Calculated properties

TASK predicts that In on Hf's site near the interface of amorphous HfO2 on amorphous InGaZn4O7 (2.0 Å into the amorphous HfO2 from interface 2, at a site bonded to 8 O) (remark: one site in one model; one charge is only metastable; the glass itself may hold the carrier; includes a wider rearrangement of the stack; involves a charge at which the stack's own anions bond to each other; not converged with the cell's size; the same calculation in HSE06 missed its lab check) has an E(+1/0) − EV, with EV of amorphous InGaZn4O7 of -0.39 eV. HISS gives interstitial B near the interface of amorphous Al2O3 on amorphous InGaZn4O7 (1.2 Å into the amorphous InGaZn4O7 from interface 1, bonded to 3 O at charge +3, bonded to 3 O at charge +1) (remark: one site in one model; one charge is only metastable; the glass itself may hold the carrier; includes a wider rearrangement of the stack; not converged with the cell's size; its depth differs with its charge; the same calculation in HSE06 missed its lab check) an E(+3/+1) − EV, with EV of amorphous InGaZn4O7 of 3.94 eV.